tetragonal KCa<sub>2</sub>Y<sub>2</sub>ZrSb<sub>2</sub>Te<sub>2</sub>Br in P4/nmm / DFT-LDA / magnetic moment 0.00 μB per atom
orthorhombic YScSe<sub>3</sub> in Fddd / r2SCAN+rVV10 / magnetic moment 0.00 μB per atom
orthorhombic OsBeSi in Ama2 / DFT (r2SCAN) / magnetic moment 0.00 μB per atom
LiCuNiMn3O8 in P213 / r2SCAN+U / magnetic moment 0.50 μB per atom
monoclinic Yb<sub>2</sub>TaN<sub>3</sub> in C2/c / DFT (r2SCAN) / magnetic moment 0.00 μB per atom
Ba3Ge4Te in R3c / r2SCAN+rVV10 / magnetic moment 0.00 μB per atom
RbZn2VMoO8 in P-1 / DFT (r2SCAN) / magnetic moment 0.00 μB per atom
orthorhombic Y<sub>8</sub>HfN<sub>11</sub> in Cmm2 / DFT (r2SCAN) / magnetic moment 0.00 μB per atom
trigonal YAlAs<sub>2</sub> in P3m1 / DFT (r2SCAN) / magnetic moment 0.00 μB per atom
orthorhombic Ta<sub>21</sub>Se<sub>4</sub>S<sub>3</sub> in Pmm2 / DFT (r2SCAN) / magnetic moment 0.00 μB per atom
triclinic Sn<sub>2</sub>Nb<sub>5</sub>O<sub>12</sub> in P-1 / DFT (r2SCAN) / magnetic moment 0.00 μB per atom
cubic Mo<sub>3</sub>N<sub>4</sub> in Pm-3m / DFT (PBEsol) / magnetic moment 0.00 μB per atom